According to DFT-PBEsol, AuInAg2 [P4/mmm, No. 123] has a compression modulus of 104 GPa.